Calculated properties

PBE0-D3(BJ)//ωB97X-D3(BJ) gives the gas-phase dissociative electron attachment e⁻ + SiF2(NEt2) → SiF2 + NEt2⁻ (remark: not checked against measurements) a thermodynamic threshold (T = 0 K) of 1.50 eV. PBEsol (partly with r2SCAN force constants) + T-matrix and Boltzmann transport predicts that a ruthenium dopant on a gallium site (RuGa) in gallium arsenide (1×10²⁰ cm⁻³ of defects in the +1 charge state, neglecting phonon-carrier scattering) (remark: the same calculation in r2SCAN missed its lab check on dopants that give free carriers; from a small supercell, whose images affect the defect strongly) has a mean inverse phonon lifetime at 0.5 THz from the defect mass difference alone of 0.0029 ns⁻¹, a mean inverse phonon lifetime at 1 THz from the defect mass difference alone of 0.066 ns⁻¹, a mean inverse phonon lifetime at 1.5 THz from the defect mass difference alone of 0.86 ns⁻¹, a mean inverse phonon lifetime at 2 THz from the defect mass difference alone of 6.9 ns⁻¹, a mean inverse phonon lifetime at 3 THz from the defect mass difference alone of 5.3 ns⁻¹ and a mean inverse phonon lifetime at 4 THz from the defect mass difference alone of 1.4 ns⁻¹. PBE0-D3(BJ)//ωB97X-D3(BJ) gives gaseous PH2(tBu) (name: (tert-butyl)phosphine) an ionization energy without geometry relaxation of 9.05 eV. r2SCAN ΔSCF on r2SCAN+rVV10 geometries predicts that a C atom (bonded to 2 H, C and Al; C-C 1.53 Å, C-Al 1.97 Å; one of 2 alike) of intact adsorbed AlEt3 on α-cristobalite SiO2(101) surface with 2.4 OSi(CH3)3 and 2.4 OH groups per nm² (surface coverage 0.61 nm⁻²) (remark: not checked against measurements; one of several forms of this termination) has a C 1s CLS (ref. C bonded to 2 H, C and Al in AlEt3 gas) of -1.84 eV, an initial-state part of the C 1s shift (relative to C bonded to 2 H, C and Al in gaseous AlEt3) of -0.99 eV and a final-state (screening) part of the C 1s shift (relative to C bonded to 2 H, C and Al in gaseous AlEt3) of -0.85 eV. HSE06 on r2SCAN geometries predicts that a hydroxyl's H at an O vacancy holding two H (charge +2) in a-InGaZnO4 (remark: such values missed their lab check, which had only other elements; a learned potential made the glass; some sites aren't minima in HSE06; some sites include a lasting rearrangement of the glass) has a mean abs(C_Q) for ²H over 15 sites of 0.220 MHz, a minimum magnitude of the ²H quadrupolar coupling constant C_Q over 15 sites of 0.101 MHz, a maximum magnitude of the ²H quadrupolar coupling constant C_Q over 15 sites of 0.313 MHz, a ²H C_Q magnitude std. dev. (1σ, 15 sites) of 0.067 MHz, a mean magnitude of the ²H quadrupolar coupling constant C_Q over the 4 sites whose O is bonded to 1 In and 1 Ga of 0.170 MHz and a size of the quadrupole coupling C_Q of ²H (mean over the 3 sites where its O is bonded to 1 In, 1 Ga and 1 Zn) of 0.248 MHz. r2SCAN+rVV10 predicts that the etch step F2(g) → F (on a further Si) + F (on the site's own Sn and its neighbour Si), with the surface's Sn-Si parted (the first reaction of F2 near the Sn-Si back bond of (*Si)2(*SiH)SnH; Sn in place of the reacting Si atom) on H-Si(100) surface (2×1, 1 H on each dimer atom) (supercell cross-section 1.18 nm²) (remark: its k-points omit Γ, so the gap may be too wide) has a calculated electronic gap of the starting thin slab model, counting surface states of 1.66 eV and a calculated energy gap Eg of the thin slab with its surface states after reaction, before product desorption of 1.02 eV. RPBE predicts that H at the Σ3 (112)[1-10] coherent twin boundary in bcc Mo (GB solute coverage = 1.37 atoms nm⁻²) (remark: the same calculation in r2SCAN missed its lab check) has a lowest segregation energy E_seg,min with respect to the most stable solute site in bulk Mo (negative if bound) of -0.52 eV. harmonic transition-state theory on r2SCAN+rVV10//rev-vdW-DF2 predicts that loss of one H atom from adsorbed NH3 to the surface, forming NH2* and H*, on Al-terminated RuAl(100) (remark: the same calculation in rev-vdW-DF2 missed its lab check on barriers) has a base-10 logarithm of the forward reaction rate constant in s⁻¹ at 200 °C of 2.8, a base-10 logarithm of the forward reaction rate constant in s⁻¹ at 300 °C of 4.5, a base-10 logarithm of the forward reaction rate constant in s⁻¹ at 400 °C of 5.6, a log10 of the reverse reaction rate per site in s⁻¹ at unit coverages and 300 °C of 3.0 and a log10 of the reactive sticking coefficient at 300 °C of -2.7.